Relaxed structures from a DFT study of Ir on Al's site in InAlP2 (P-4m2)

They can include metastable forms and reference structures, such as a clean host or a free molecule. Learned potentials proposed many of the starting structures, and made any amorphous part.

A periodic cell (Al23In24IrP48, charge -2, atomic moments summing to 1.2 μB), relaxed in r2SCAN:
96
Lattice="0 8.0328 11.3876 8.0328 -12.0491 0 8.0328 12.0491 0" pbc="T T T"
In 8.017 -11.994 0.048
In 8.014 -8.089 0.046
In 4.014 -4.001 0.002
In 8.029 -4.03 0.003
In 12.056 -4.035 0.006
In 4.037 0.051 0.049
In 4.042 3.962 0.045
In 8.034 8.048 0.001
P 8.034 -2.011 1.548
P 12.046 -2.014 1.548
P 8.07 2.012 1.533
P 12.012 2.011 1.536
P 8.033 6.026 1.546
P 12.048 6.026 1.545
P 7.979 -10.041 1.628
P 8.029 -6.029 1.552
P 4.016 -2.007 1.557
P 4.074 2.006 1.62
P 4.015 6.017 1.556
P 8.03 10.044 1.554
Ir 2.012 2.015 2.649
Al 6.064 2.007 2.822
Al 10.04 2.006 2.839
Al 14.017 2.007 2.826
Al 6.021 6.017 2.85
Al 10.039 6.029 2.848
Al 10.036 -6.076 2.873
Al 6.023 -6.034 2.852
Al 6.021 -2.002 2.853
Al 10.039 -2.013 2.854
Al 6.025 10.048 2.852
Al 10.038 10.099 2.875
P 2.01 0.128 4.018
P 2.009 3.9 4.016
P 6.027 -4.018 4.149
P 10.04 -4.026 4.146
P 6.028 0.003 4.144
P 14.059 0.002 4.145
P 6.024 4.012 4.141
P 10.041 4.014 4.142
P 14.056 4.011 4.145
P 6.022 8.031 4.148
P 10.039 8.043 4.139
P 10.043 -0.001 4.152
In 3.942 0.004 5.625
In 0.079 4.029 5.626
In 3.939 4.027 5.623
In 8.112 12.053 5.628
In 8.037 -4.023 5.71
In 8.022 -0.008 5.699
In 12.065 -0.008 5.699
In 8.024 4.012 5.689
In 12.057 4.015 5.692
In 4.011 8.028 5.708
In 8.036 8.036 5.699
In 12.042 8.038 5.697
P 4.01 2.014 7.204
P 8.033 6.015 7.245
P 12.047 6.021 7.247
P 8.032 10.047 7.235
P 12.045 10.05 7.234
P 8.038 14.07 7.206
P 8.04 -6.031 7.254
P 8.038 -2.009 7.258
P 8.035 2.005 7.252
P 12.046 2.006 7.251
P 4.006 6.017 7.252
P 4.01 10.04 7.258
Al 6.012 -2.008 8.537
Al 5.999 2.005 8.519
Al 6.016 6.026 8.537
Al 10.038 6.022 8.542
Al 14.062 6.029 8.54
Al 6.034 10.039 8.537
Al 10.037 10.039 8.527
Al 6.047 14.055 8.517
Al 10.039 14.064 8.507
Al 10.04 -2.012 8.577
Al 10.04 1.985 8.562
Al 2.006 6.049 8.565
P 6.024 0.005 9.82
P 2.008 4.015 9.832
P 6.024 4.012 9.828
P 10.044 4.011 9.838
P 14.058 4.013 9.826
P 6.027 8.029 9.824
P 10.043 8.031 9.832
P 14.056 8.031 9.829
P 6.028 12.055 9.815
P 10.041 12.055 9.818
P 10.044 -0.007 9.874
P 2.011 8.04 9.88
In 8.028 8.034 11.38
In 12.053 8.034 11.383
In 8.032 12.052 11.372
In 12.049 12.051 11.373

A periodic cell (Al23In24IrP48, charge -1, atomic moments summing to 0.6 μB), relaxed in r2SCAN:
96
Lattice="0 8.0328 11.3876 8.0328 -12.0491 0 8.0328 12.0491 0" pbc="T T T"
In 8.021 -8.082 0.074
In 4.025 0.044 0.069
In 16.061 0.052 0.073
In 4.036 3.972 0.067
P 8.031 -2.008 1.533
P 12.046 -2.01 1.533
P 8.081 2.014 1.523
P 11.995 2.012 1.525
P 8.033 6.026 1.543
P 12.043 6.027 1.544
P 8.022 10.029 1.545
P 8.021 -6.015 1.551
P 4.021 -2.022 1.551
P 4.022 6.033 1.55
P 7.958 -10.04 1.704
P 4.085 2.009 1.688
Ir 2.006 2.016 2.684
Al 10.037 -6.024 2.841
Al 6.029 -2.008 2.846
Al 10.037 -2.007 2.835
Al 6.113 2.009 2.841
Al 10.036 2.008 2.847
Al 13.957 2.006 2.849
Al 6.027 6.026 2.849
Al 10.036 6.025 2.846
Al 6.015 10.041 2.844
Al 10.036 10.048 2.842
Al 6.014 -6.024 2.851
P 2.006 0.087 3.977
P 2.007 3.937 3.978
P 6.028 -4.015 4.15
P 10.041 -4.008 4.141
P 6.053 -0.001 4.138
P 10.043 -0.005 4.142
P 14.031 -0.005 4.141
P 6.045 4.019 4.141
P 10.04 4.018 4.147
P 14.03 4.017 4.142
P 6.019 8.035 4.149
P 10.037 8.032 4.145
In 3.968 0.019 5.593
In 0.05 4.016 5.601
In 3.963 4.012 5.603
In 8.081 12.064 5.601
In 8.039 -4.017 5.705
In 8.039 -0.012 5.707
In 12.046 -0.013 5.708
In 8.032 4.016 5.707
In 12.045 4.016 5.711
In 4.008 8.035 5.704
In 8.031 8.039 5.698
In 12.046 8.04 5.696
P 8.046 -6.042 7.229
P 4.01 2.009 7.191
P 3.996 6.009 7.226
P 8.032 10.066 7.218
P 12.043 10.071 7.212
P 8.035 14.066 7.192
P 8.04 -2.012 7.262
P 8.037 2 7.256
P 12.039 1.999 7.257
P 8.026 6.027 7.25
P 12.05 6.031 7.252
P 4.003 10.038 7.265
Al 6.013 -1.999 8.533
Al 6.006 1.999 8.522
Al 6 6.027 8.531
Al 10.037 6.028 8.54
Al 14.073 6.029 8.535
Al 6.03 10.044 8.534
Al 10.037 10.051 8.512
Al 6.039 14.049 8.518
Al 10.037 14.064 8.494
Al 10.037 -2.016 8.586
Al 10.037 1.982 8.573
Al 2.004 6.042 8.554
P 6.032 -0.002 9.842
P 2.008 4.014 9.818
P 6.016 4.013 9.817
P 10.04 4.015 9.832
P 14.062 4.012 9.817
P 6.006 8.037 9.836
P 10.04 8.042 9.817
P 14.074 8.045 9.838
P 6.018 12.048 9.832
P 10.04 12.063 9.806
P 10.042 -0.017 9.894
P 2.01 8.036 9.889
In 4.011 4.019 11.375
In 8.022 4.01 11.374
In 12.057 4.007 11.376
In 8.03 8.037 11.368
In 12.047 8.035 11.37
In 8.038 12.057 11.368
In 12.038 12.057 11.371
In 8.034 16.068 11.374

A periodic cell (Al23In24IrP48, charge +1, atomic moments summing to 0.6 μB), relaxed in r2SCAN:
96
Lattice="0 8.0328 11.3876 8.0328 -12.0491 0 8.0328 12.0491 0" pbc="T T T"
In 8.045 -8.039 0.008
In 4.011 0.002 0.002
In 4.016 4.012 0
In 12.037 4.024 0.002
P 8.026 -6.036 1.545
P 4.025 -2.002 1.543
P 8.032 -2.015 1.539
P 12.05 -2.015 1.538
P 8.043 2.011 1.536
P 12.035 2.008 1.538
P 4.03 6.014 1.539
P 8.033 6.031 1.545
P 12.049 6.032 1.549
P 8.02 10.052 1.537
P 8.042 -10.046 1.645
P 3.999 2.01 1.639
Al 6.018 -6.02 2.846
Al 10.047 -6.044 2.799
Al 6.031 -2.012 2.843
Al 10.04 -2.029 2.83
Ir 2.001 2.01 2.774
Al 10.037 2.01 2.845
Al 6.032 6.029 2.845
Al 10.039 6.049 2.84
Al 6.015 10.037 2.842
Al 10.037 10.065 2.797
Al 6.07 2.011 2.865
Al 14.003 2.006 2.871
P 10.045 -4.054 4.13
P 6.029 -4.015 4.139
P 6.038 -0.003 4.133
P 10.044 -0.015 4.128
P 14.048 -0.006 4.138
P 2.005 0.116 4.063
P 2.016 3.903 4.065
P 6.037 4.021 4.14
P 10.044 4.032 4.137
P 14.05 4.02 4.138
P 6.025 8.034 4.138
P 10.04 8.077 4.136
In 8.031 -8.051 5.665
In 8.038 -4.018 5.684
In 4.024 0.025 5.659
In 8.046 -0.002 5.693
In 12.038 -0.003 5.695
In 4.028 4 5.673
In 8.044 4.017 5.703
In 12.043 4.016 5.7
In 4.016 8.034 5.684
In 8.031 8.036 5.685
In 12.051 8.036 5.683
In 8.026 12.068 5.669
P 8.045 -6.034 7.222
P 8.034 -2.013 7.234
P 4.019 2.004 7.238
P 8.035 2.002 7.245
P 12.047 2.002 7.245
P 4.006 6.02 7.224
P 8.032 6.033 7.24
P 12.051 6.031 7.238
P 4.015 10.036 7.238
P 8.039 10.049 7.223
P 12.04 10.059 7.212
P 8.034 14.06 7.236
Al 6.022 -1.997 8.522
Al 10.039 -2.012 8.53
Al 6.032 2.006 8.546
Al 10.04 2.004 8.543
Al 2.007 6.021 8.533
Al 6.016 6.022 8.533
Al 10.041 6.029 8.534
Al 14.065 6.019 8.529
Al 6.025 10.045 8.526
Al 10.04 10.05 8.526
Al 6.02 14.053 8.538
Al 10.04 14.061 8.534
P 6.025 -0.011 9.849
P 10.043 -0.016 9.842
P 2.011 4.021 9.828
P 6.023 4.018 9.832
P 10.042 4.015 9.829
P 14.062 4.014 9.828
P 2.01 8.039 9.838
P 6.021 8.043 9.836
P 10.044 8.039 9.82
P 14.062 8.046 9.827
P 6.029 12.038 9.84
P 10.043 12.053 9.822
In 4.016 4.015 11.378
In 8.035 4.015 11.375
In 12.051 4.017 11.372
In 0.007 8.038 11.384
In 8.042 8.032 11.378
In 12.043 8.032 11.379
In 8.045 12.055 11.383
In 8.035 16.064 11.375

A periodic cell (Al11In12IrP24, charge +2), relaxed in HSE06:
48
Lattice="-4.0164 -8.0328 -5.6938 4.0164 -8.0328 5.6938 -8.0328 4.0164 5.6938" pbc="T T T"
Ir -2.013 -6.011 -2.853
Al -6.029 -6.009 -2.795
P -6.04 -8.038 -1.568
P -2.034 -7.929 -1.638
P -2.016 -4.086 -1.64
P -2.012 -12.026 -1.547
P -6.027 -3.983 -1.545
In -4.069 -8.007 0.004
In -8.052 -4.038 -0.009
In -4.05 -4.034 0.016
P -3.999 -10.025 1.521
P -0.02 -10.014 1.528
P -8.025 -6.018 1.541
P -4.012 -6.023 1.546
P -4.045 -2.006 1.525
P -0.041 -2.006 1.524
P 0.096 -14.033 1.603
P -0.011 -6.015 1.555
P -8.14 -1.992 1.611
Al -6.012 -10.02 2.82
Al -2.019 -10.015 2.843
Al -10.052 -6.035 2.768
Al -6.022 -6.02 2.841
Al -2.04 -2.015 2.842
Al -2.019 -6.023 2.863
Al -6.019 -2.007 2.889
P -6.005 -12.027 4.122
P -6.017 -8.027 4.131
P -6.025 -4.02 4.136
P -2.015 -4.01 4.135
P -6.014 0.017 4.127
P -2.009 -8.036 4.16
P 2.012 -8.029 4.152
In -8.013 -7.976 5.657
In -4.035 -7.973 5.678
In 0.001 -8.018 5.696
In -8.009 -3.972 5.68
In -4.009 -3.994 5.687
In -0.012 -4.003 5.683
In -7.998 -0.018 5.683
In -4.017 -0.002 5.699
P -3.983 -6.003 7.239
P 0.046 -6.006 7.228
P -4.014 -1.999 7.241
Al -6.012 -5.983 8.463
Al -1.968 -6.009 8.529
Al -6.018 -1.996 8.521
In -3.981 -4.039 11.35

A periodic cell (Al11In12IrP24, charge +1, net moment 1 μB), relaxed in HSE06:
48
Lattice="-4.0164 -8.0328 -5.6938 4.0164 -8.0328 5.6938 -8.0328 4.0164 5.6938" pbc="T T T"
Al -6.099 -6.01 -2.81
P -2.028 -7.893 -1.656
P -2.013 -4.129 -1.661
P -6.041 -8.036 -1.564
P -2.005 -12.017 -1.548
P -6.046 -3.986 -1.546
In -4.024 -12.029 -0.01
In -8.03 -8.028 0.011
In -4.032 -8.005 -0.033
In -8.042 -3.996 0.029
In -4.021 -4.041 -0.032
P -4.012 -10.013 1.52
P -0.026 -10.013 1.52
P -4.016 -6.023 1.532
P 0 -6.017 1.538
P -3.985 -2.021 1.504
P -0.014 -2.012 1.515
P -0.02 -14.039 1.644
P -8.015 -6.012 1.55
P -8.021 -1.986 1.656
Ir -10.046 -1.998 2.731
Al -6.014 -10.019 2.843
Al -2.024 -10.018 2.84
Al -10.042 -6.003 2.788
Al -2.014 -6.022 2.841
Al -2.005 -2.014 2.838
Al -6.01 -6.022 2.854
Al -5.945 -2.004 2.869
P 2.012 -8.038 4.147
P -6.012 -4.013 4.142
P -2.01 -4.016 4.133
P -6.009 0.013 4.137
P -6.014 -12.02 4.157
P -6.019 -8.028 4.161
P -2.019 -8.028 4.152
In -8.037 -3.977 5.648
In -8.021 -12.037 5.694
In -8.026 -8.016 5.696
In -4.021 -8.01 5.712
In -0.004 -8.022 5.689
In -4.004 -3.997 5.695
In -8.03 -0.018 5.651
P -4.005 -6.005 7.245
P -0.021 -6.005 7.221
P -4.012 -1.997 7.25
Al -6.031 -6.017 8.481
Al -6.023 -1.997 8.529
Al -2.004 -6.002 8.553

A periodic cell (Al11In12IrP24), relaxed in HSE06:
48
Lattice="-4.0164 -8.0328 -5.6938 4.0164 -8.0328 5.6938 -8.0328 4.0164 5.6938" pbc="T T T"
In -4.034 -7.995 -5.647
Al -6.169 -6.018 -2.814
P -2.012 -7.859 -1.689
P -2.016 -4.189 -1.688
P -6.05 -8.045 -1.557
P -2.006 -12.021 -1.539
P -6.069 -3.998 -1.537
In -3.996 -7.999 -0.072
In -3.999 -4.069 -0.066
In -0.014 -12.073 0.047
In -4.024 -12.036 0.003
In -8.02 -8.036 0.039
In -8.029 -3.972 0.081
P -4.022 -10.005 1.516
P -0.038 -10.01 1.516
P -4.013 -6.038 1.539
P 0.002 -6.028 1.537
P -3.93 -2.044 1.489
P 0.014 -2.037 1.506
P -7.996 -6.023 1.575
P -0.12 -14.047 1.697
P -7.931 -2 1.728
Ir -10.052 -2.007 2.612
Al 1.975 -10.073 2.813
Al -2.033 -10.032 2.84
Al -10.031 -5.988 2.809
Al -2.009 -6.032 2.845
Al 2.001 -6.024 2.848
Al -1.971 -2.019 2.832
Al -6.009 -10.028 2.873
Al -5.993 -6.041 2.884
Al -5.87 -2.019 2.863
P -2.006 -4.019 4.139
P -6.022 -12.02 4.204
P 2.004 -8.054 4.153
P -6.014 -8.046 4.208
P -2.029 -8.041 4.157
P -5.984 -4.022 4.159
P -5.987 -0.007 4.156
In -8.056 -3.981 5.62
In -8.055 -0.039 5.62
In -0.012 -8.031 5.695
In -3.993 -4.02 5.722
In -4.002 -8.059 5.768
P -0.089 -6.014 7.234
P -4.028 -6.02 7.273
P -4.007 -2.012 7.275
Al -2.039 -6.007 8.594

A periodic cell (Al11In12IrP24, charge -1, net moment 1 μB), relaxed in HSE06:
48
Lattice="-4.0164 -8.0328 -5.6938 4.0164 -8.0328 5.6938 -8.0328 4.0164 5.6938" pbc="T T T"
In -4.036 -7.976 -5.605
Al -6.159 -6.022 -2.826
P -2.007 -7.951 -1.722
P -2.02 -4.11 -1.722
P -6.04 -8.05 -1.553
P -1.998 -12.062 -1.535
P -6.074 -4.011 -1.53
In -3.958 -8.033 -0.095
In -3.972 -4.048 -0.095
In -4.019 -12.042 0.005
In -8.016 -8.043 0.033
In -0.014 -12.096 0.08
In -8.02 -3.964 0.113
P -4.03 -10.016 1.535
P -0.028 -10.014 1.53
P -4.007 -6.044 1.504
P -0.003 -6.032 1.499
P -3.925 -2.045 1.5
P 0.027 -2.043 1.514
P -8 -6.04 1.58
P -0.115 -14.048 1.71
P -7.93 -2.01 1.737
Ir -10.048 -2.014 2.653
Al -2.028 -10.042 2.848
Al -10.031 -6.035 2.846
Al -2.006 -6.04 2.818
Al 1.989 -6.032 2.841
Al -1.958 -2.021 2.832
Al -6.013 -10.041 2.896
Al 1.972 -10.039 2.854
Al -5.984 -6.055 2.872
Al -5.878 -2.024 2.856
P -2.003 -4.032 4.134
P -6.024 -12.032 4.23
P -6.012 -8.048 4.22
P -2.042 -8.036 4.155
P 2.012 -8.026 4.165
P -5.988 -4.034 4.156
P -5.998 -0.013 4.165
In -8.088 -4.018 5.6
In -8.097 -0.015 5.597
In -0.015 -8.037 5.691
In -3.994 -4.033 5.718
In -4.001 -8.088 5.802
P -0.1 -6.021 7.238
P -4.036 -6.021 7.279
P -4.006 -2.022 7.273
Al -2.05 -6.009 8.605

A periodic cell (Al11In12IrP24, charge -2, net moment 2 μB), relaxed in HSE06:
48
Lattice="-4.0164 -8.0328 -5.6938 4.0164 -8.0328 5.6938 -8.0328 4.0164 5.6938" pbc="T T T"
Al -6.095 -6.024 -2.866
Al -2.003 -9.974 -2.807
P -2 -7.889 -1.663
P -2.006 -4.153 -1.665
P -2.015 -12.032 -1.56
P -6.023 -8.026 -1.537
P -6.026 -4.028 -1.549
In -3.935 -8.033 -0.062
In -0.075 -8.045 -0.051
In -3.942 -4.019 -0.066
In -0.076 -3.994 -0.058
In -0.03 -12.099 0.049
In -4.012 -12.04 0.008
In -8.024 -8.018 0.023
In -0.032 -16.004 0.053
In -7.999 -3.956 0.061
P -0.008 -10.043 1.541
P -4.015 -6.029 1.525
P -0.002 -6.016 1.512
P -3.944 -2.019 1.539
P 0.033 -1.999 1.539
P -0.086 -14.05 1.621
P -4.029 -10.026 1.557
P -8.018 -6.013 1.575
P -7.954 -2.01 1.645
Ir -10.05 -2.007 2.626
Al -2.007 -10.055 2.848
Al -2.003 -6.024 2.82
Al 1.982 -6.023 2.845
Al -5.945 -2.008 2.834
Al -1.958 -1.995 2.847
Al 1.978 -10.101 2.888
Al -6.022 -10.045 2.887
Al -6.001 -6.034 2.869
P -2.02 -8.027 4.131
P 1.999 -8.042 4.133
P -2.007 -4.018 4.146
P -6.028 -12.042 4.203
P -6.022 -8.041 4.191
P -6.019 -4.015 4.16
P -6.019 -0.005 4.169
In -0.007 -8.041 5.689
In -4.018 -4.034 5.713
In -3.997 -8.095 5.758
P -0.082 -6.024 7.238
P -4.045 -6.036 7.265
P -4.015 -2.011 7.261
Al -2.051 -6.016 8.583

A periodic cell (Al11In12IrP24, charge -3, net moment 1 μB), relaxed in HSE06:
48
Lattice="-4.0164 -8.0328 -5.6938 4.0164 -8.0328 5.6938 -8.0328 4.0164 5.6938" pbc="T T T"
Al -6.036 -6.008 -2.912
Al -2.004 -10.05 -2.809
P -1.995 -8.008 -1.692
P -2.014 -4.035 -1.7
P -2.014 -12.078 -1.562
P -6.016 -8.012 -1.559
P -6.034 -4.025 -1.567
In -0.084 -8.061 -0.082
In -3.919 -8.042 -0.095
In -3.938 -3.989 -0.102
In -0.096 -3.963 -0.096
In -4.016 -12.038 -0.002
In -8.022 -8.012 -0.008
In -0.028 -15.96 0.094
In -0.029 -12.12 0.076
In -7.99 -3.932 0.078
P -0.003 -10.034 1.539
P -4.008 -6.019 1.488
P -0.011 -6.006 1.466
P -3.966 -2.005 1.537
P 0.032 -1.995 1.534
P -4.04 -10.025 1.554
P -8.017 -6.021 1.559
P 0.032 -14.033 1.68
P -8.055 -2.013 1.679
Al -2.007 -10.05 2.836
Al -5.995 -6.039 2.846
Al -2.001 -6.026 2.787
Al 1.973 -6.022 2.813
Ir -10.034 -2.008 2.84
Al -6.001 -2.001 2.786
Al -1.965 -1.983 2.83
Al -6.025 -10.047 2.894
Al 1.977 -10.018 2.893
P -2.029 -8.017 4.115
P 2.005 -7.988 4.145
P -6.023 -4.011 4.13
P -2.009 -4.016 4.123
P -6.027 -0.002 4.146
P -6.032 -12.038 4.213
P -6.022 -8.035 4.19
In -0.016 -8.029 5.679
In -4.023 -4.032 5.688
In -3.997 -8.118 5.781
P -0.07 -6.016 7.238
P -4.011 -2.006 7.239
P -4.047 -6.022 7.253
Al -2.052 -6.001 8.577

A periodic cell (Al11In12IrP24, charge +4), relaxed in HSE06:
48
Lattice="-4.0164 -8.0328 -5.6938 4.0164 -8.0328 5.6938 -8.0328 4.0164 5.6938" pbc="T T T"
Al -6.054 -6.029 -2.764
Ir -2.026 -6.023 -2.834
P -2.022 -7.946 -1.654
P -2.02 -4.094 -1.649
P -2.022 -12.051 -1.538
P -6.02 -8.053 -1.539
P -5.995 -3.984 -1.53
In -8.049 -4.073 -0.06
In -4.061 -8.009 0.03
In -4.041 -4.048 0.049
P -0.01 -10.056 1.549
P -3.979 -10.04 1.524
P -4.028 -2.008 1.537
P -8.041 -6.007 1.558
P -4.018 -6.034 1.572
P -0.02 -6.027 1.58
P -0.046 -1.994 1.563
P 0.096 -14.049 1.681
P -8.166 -1.998 1.703
Al -6 -10.021 2.8
Al -2.01 -10.026 2.846
Al -10.064 -6.062 2.795
Al -6.025 -6.03 2.842
Al 2.009 -6.027 2.847
Al -2.03 -6.027 2.875
Al -5.982 -2.011 2.916
Al -2.045 -2.028 2.866
P -6.004 -12.023 4.101
P -6.028 -8.042 4.118
P -6.05 -4.036 4.14
P -6.035 0.025 4.129
P -1.987 -8.052 4.174
P 2.003 -8.038 4.156
P -2.014 -4.024 4.161
In -8.017 -7.987 5.63
In -4.032 -7.961 5.618
In 0.011 -8.023 5.709
In -8.01 -3.989 5.703
In -4.02 -4.005 5.67
In -0.01 -4.012 5.689
In -8.004 -0.018 5.701
In -4.026 -0.018 5.68
P 0.058 -6.011 7.233
P -3.983 -6.041 7.264
P -4.02 -2.012 7.251
Al -6.017 -5.991 8.486
Al -1.946 -6.013 8.526
In -3.985 -4.072 11.317

A periodic cell (Al11In12IrP24, charge -4), relaxed in HSE06:
48
Lattice="-4.0164 -8.0328 -5.6938 4.0164 -8.0328 5.6938 -8.0328 4.0164 5.6938" pbc="T T T"
Al -5.962 -6.022 -2.936
Al -2.011 -9.975 -2.775
P -2.041 -12.054 -1.591
P -1.975 -7.933 -1.642
P -5.974 -4.054 -1.575
P -1.987 -4.096 -1.638
P -5.992 -7.999 -1.528
In -3.885 -8.046 -0.052
In -3.901 -3.975 -0.058
In -0.056 -12.158 0.048
In -4.013 -12.049 0.007
In -0.106 -8.081 -0.014
In -8.027 -8.001 -0.005
In -7.965 -3.922 0.031
In -0.098 -3.931 -0.035
In -0.053 -15.954 0.054
P 0.02 -10.095 1.549
P -4.016 -6.016 1.521
P -0.015 -5.998 1.495
P 0.096 -14.054 1.634
P -4.034 -10.052 1.58
P -8.035 -5.998 1.557
P -8.11 -2.034 1.646
P -3.99 -1.988 1.585
P 0.033 -1.944 1.566
Al -1.98 -10.082 2.838
Al -2 -6.029 2.803
Al 1.964 -6.023 2.823
Ir -10.035 -1.999 2.838
Al -6.063 -1.999 2.786
Al -6.026 -10.064 2.898
Al 1.984 -10.098 2.916
Al -6.018 -6.033 2.852
Al -1.968 -1.964 2.853
P -2.003 -8.033 4.098
P 1.979 -8.021 4.107
P -6.059 -4.008 4.146
P -2.017 -4.013 4.14
P -6.037 -12.063 4.195
P -6.036 -8.043 4.175
P -6.046 -0.006 4.161
In -3.996 -8.161 5.746
In -0.009 -8.043 5.686
In -4.047 -4.047 5.693
P -4.052 -6.06 7.239
P -0.044 -6.029 7.248
P -4.015 -2.01 7.24
Al -2.051 -6.022 8.56

A periodic cell (Al11In12IrP24, charge +3, net moment 1 μB), relaxed in HSE06:
48
Lattice="-4.0164 -8.0328 -5.6938 4.0164 -8.0328 5.6938 -8.0328 4.0164 5.6938" pbc="T T T"
Al -6.047 -6.012 -2.782
Ir -2.025 -6.01 -2.847
P -6.032 -8.04 -1.56
P -2.03 -7.932 -1.648
P -2.017 -4.083 -1.644
P -2.018 -12.033 -1.547
P -6.013 -3.977 -1.543
In -4.068 -8.004 0.011
In -8.049 -4.05 -0.04
In -4.049 -4.035 0.03
P -3.989 -10.026 1.517
P -0.015 -10.028 1.534
P -8.033 -6.008 1.548
P -4.036 -2.002 1.526
P -0.044 -1.994 1.538
P 0.092 -14.034 1.638
P -4.011 -6.024 1.551
P -0.016 -6.016 1.561
P -8.153 -1.991 1.658
Al -6.003 -10.016 2.805
Al -2.016 -10.015 2.839
Al -10.059 -6.043 2.778
Al -6.019 -6.018 2.834
Al -2.044 -2.016 2.85
Al -2.025 -6.02 2.864
Al -5.997 -2.005 2.9
P -6.002 -12.022 4.106
P -6.02 -8.028 4.116
P -6.034 -4.024 4.133
P -2.014 -4.012 4.141
P -6.02 0.026 4.124
P -2 -8.038 4.16
P 2.005 -8.027 4.151
In -8.013 -7.971 5.634
In -4.032 -7.963 5.64
In 0.003 -8.016 5.7
In -8.007 -3.975 5.684
In -4.012 -3.993 5.671
In -0.012 -4.002 5.682
In -7.996 -0.013 5.686
In -4.02 -0.004 5.684
P -3.984 -6.016 7.248
P 0.051 -6.003 7.223
P -4.017 -1.999 7.244
Al -6.015 -5.981 8.472
Al -1.955 -6.008 8.523
Al -6.023 -1.998 8.526
In -3.981 -4.051 11.325

A periodic cell (Al11In12IrP24, net moment 2 μB), relaxed in HSE06:
48
Lattice="-4.0164 -8.0328 -5.6938 4.0164 -8.0328 5.6938 -8.0328 4.0164 5.6938" pbc="T T T"
In -4.009 -7.997 -5.642
Al -6.071 -6.018 -2.816
Ir -2.011 -6.021 -2.846
P -2.018 -8.024 -1.685
P -2.025 -4.018 -1.678
P -6.036 -8.048 -1.558
P -2 -12.067 -1.529
P -6.052 -4 -1.535
In -3.995 -8.03 -0.057
In 0.01 -12.062 0.043
In -4.022 -12.043 0.002
In -8.025 -8.04 0.01
In -4 -4.031 -0.049
In -8.035 -3.993 0.064
P -4.022 -10.019 1.532
P -0.022 -10.013 1.532
P -4.008 -6.036 1.514
P -0.007 -6.029 1.514
P -3.997 -2.025 1.515
P -0.004 -2.03 1.521
P -8.01 -6.037 1.559
P 0.007 -14.04 1.671
P -8.048 -2.007 1.673
Al -2.024 -10.032 2.847
Al -10.039 -6.077 2.815
Al -2.011 -6.034 2.832
Al -2.001 -2.019 2.83
Al -6.018 -10.037 2.866
Al -5.998 -6.041 2.855
Al -5.975 -2.014 2.86
P -6.008 -4.026 4.144
P -2.004 -4.023 4.131
P -6.015 -0.001 4.149
P -6.021 -12.035 4.187
P -6.011 -8.04 4.181
P -2.032 -8.034 4.157
P 2.016 -8.007 4.169
In -8.062 -4.01 5.629
In -8.068 -0.011 5.631
In -0.011 -8.027 5.693
In -4 -4.019 5.696
In -4.018 -8.047 5.759
P -0.02 -6.017 7.241
P -4.01 -2.014 7.25
P -4.01 -6.008 7.261
Al -6.037 -5.968 8.515
Al -6.032 -2.008 8.527
Al -2.008 -6.009 8.57

A periodic cell (Al11In12IrP24, charge -2), relaxed in HSE06:
48
Lattice="-4.0164 -8.0328 -5.6938 4.0164 -8.0328 5.6938 -8.0328 4.0164 5.6938" pbc="T T T"
In -4.028 -7.927 -5.567
P -4.043 -5.989 -3.948
Al -6.108 -5.995 -2.868
P -2.008 -8.06 -1.779
P -2.029 -3.968 -1.771
P -6.035 -8.027 -1.581
P -1.989 -12.094 -1.529
P -6.082 -3.994 -1.547
In -3.933 -8.032 -0.143
In -3.958 -4.008 -0.14
In -4.019 -12.029 -0.007
In -8.011 -8.027 -0.001
In -0.001 -12.096 0.11
In -8.016 -3.932 0.127
P -0.011 -6.016 1.447
P -4.04 -9.997 1.523
P -0.028 -9.98 1.522
P -3.997 -6.027 1.459
P -3.944 -2.02 1.49
P 0.028 -2.037 1.5
P -7.995 -6.041 1.561
P -8.009 -2.001 1.751
Al -2.031 -10.024 2.834
Al -10.03 -6.106 2.84
Al -5.972 -6.046 2.844
Al -2.002 -6.03 2.783
Al 1.978 -6.015 2.81
Ir -10.039 -1.996 2.845
Al -5.93 -2.005 2.807
Al -1.962 -1.999 2.807
Al -6.018 -10.029 2.891
Al 1.969 -9.934 2.855
P -2.055 -8.013 4.141
P -5.989 -4.018 4.126
P -1.998 -4.018 4.105
P -6.003 0.002 4.141
P -6.029 -12.013 4.234
P -6.008 -8.033 4.212
P 2.021 -7.956 4.174
In -8.112 -4.022 5.55
In -8.125 0.022 5.546
In -0.023 -8.012 5.677
In -3.993 -4.02 5.686
In -4.006 -8.092 5.827
P -0.09 -6.001 7.236
P -4.006 -2.007 7.247
P -4.038 -5.989 7.268
Al -2.05 -5.982 8.597

A periodic cell (Al11In12IrP24, charge -1, net moment 3 μB), relaxed in HSE06:
48
Lattice="-4.0164 -8.0328 -5.6938 4.0164 -8.0328 5.6938 -8.0328 4.0164 5.6938" pbc="T T T"
Al -6.001 -6.025 -2.866
Al -2.01 -10.016 -2.832
Ir -2.01 -6.023 -2.848
P -2.014 -12.046 -1.557
P -2.008 -7.986 -1.585
P -2.009 -4.055 -1.588
P -6.01 -4.025 -1.554
P -6.02 -8.028 -1.544
In -0.007 -16.03 0.016
In -0.009 -12.077 0.012
In -4.014 -12.046 0.003
In -8.033 -8.024 0.001
In -3.983 -8.035 -0.016
In -0.036 -8.045 -0.013
In -8.012 -3.984 0.015
In -3.982 -4.008 -0.016
In -0.037 -3.995 -0.016
P 0.003 -10.053 1.546
P -8.036 -6.015 1.548
P -4.019 -6.024 1.54
P -0.001 -6.019 1.53
P 0.004 -1.99 1.549
P 0.042 -14.051 1.578
P -4.02 -10.039 1.556
P -8.075 -2.012 1.586
P -4.015 -2.007 1.555
Al -2 -10.05 2.848
Al -6.025 -6.026 2.848
Al -2.006 -6.024 2.833
Al 1.996 -6.025 2.84
Al -6.043 -2.006 2.834
Al -2.001 -1.999 2.848
Al 2.005 -10.061 2.858
Al -6.024 -10.046 2.864
P -2.01 -8.031 4.135
P 2.004 -8.034 4.139
P -6.036 -4.014 4.145
P -2.011 -4.017 4.145
P -6.022 -12.054 4.161
P -6.023 -8.033 4.153
P -6.034 0 4.151
In -4.011 -8.07 5.713
In -0.001 -8.036 5.693
In -4.026 -4.022 5.695
P -4.02 -6.033 7.238
P -0.005 -6.024 7.242
P -4.016 -2.007 7.243
Al -2.014 -6.024 8.548
